{"compound": "half-Heusler IrMnSb", "space_group": "F4̄3m, cubic", "method": "DFT-PBEsol", "N(E) within ~0.2 eV of EF [states/eV per atom]": 0.433, "average Fermi velocity [10⁵ m/s]": 4.287, "spin polarization around the Fermi energy [%]": 66.36, "modulus of rigidity (Hill average) [GPa]": 44.96, "isotropic Young's modulus in the Voigt–Reuss–Hill (VRH) scheme [GPa]": 123.2, "elastic stiffness c11 [GPa]": 208.2}
{"compound": "ordered Zn₀.₅Cd₀.₅Ga₀.₅Al₁.₅O₄", "space_group": "R3m, rhombohedral", "system": "(0001)-plane biaxial strain: -1.5%", "method": "MACE-MPA-0 (machine-learned potential)", "lowest zone-center optical phonon frequency (negative if imaginary) [cm^-1]": 147.7}
{"compound": "Ba₃Ru₂S₇", "space_group": "C2/m, monoclinic", "system": "at 1 GPa", "method": "DFT-PBEsol", "N(E) within ~0.4 eV of EF [states/eV per atom]": 0.688}
{"compound": "tantalum nitride (TaN)", "space_group": "I4₁md, tetragonal", "method": "DFT-PBEsol", "harmonic mean of the directional hole effective masses [m₀]": 0.178}
{"compound": "Ge2NCl", "system": "sheet, -1% biaxial strain in its plane", "method": "HSE06@PBE", "conduction band minimum below the vacuum level [eV]": 3.86}
{"compound": "ordered In₀.₅Ga₀.₅S", "space_group": "P6̄m2, hexagonal", "system": "(0001)-plane biaxial strain: +1.5%", "method": "r2SCAN+rVV10", "V/N [Å³ per atom]": 24.4}
{"compound": "magnesium sulfide (MgS)", "space_group": "P6₃mc, hexagonal", "method": "DFT (LDA)", "calculated band gap [eV]": 3.08}
{"compound": "SnSi₂Ge₃", "space_group": "Imm2, orthorhombic", "method": "optB88-vdW", "bulk modulus K [GPa]": 60}
{"compound": "Sc3YAlN5", "space_group": "R3m", "method": "r2SCANh", "calculated band gap [eV]": 1.09}
{"compound": "ordered In₀.₄Al₀.₆N", "space_group": "R3m, rhombohedral", "system": "(0001)-plane biaxial strain: -1%", "method": "DFT-PBEsol", "harmonic mean of the directional hole effective masses [m₀]": 0.555, "E_strained − E_unstrained [meV per atom]": 2.943, "average of the two in-plane principal stresses (tension taken as positive) [GPa]": -3.684}
{"compound": "Rb₆CoGe₂O₈", "space_group": "P1̄, triclinic", "method": "PBE+U", "V/N [Å³ per atom]": 21.2}
{"compound": "Mg₂Zn₂OF₆", "space_group": "Pmmn, orthorhombic", "method": "HSE06@PBE", "calculated band gap [eV]": 5.96}